Computed values

## NbAl₃ contact to ZnSe(110)
r2SCAN meta-GGA results
interfacial energy: 0.95 J m⁻²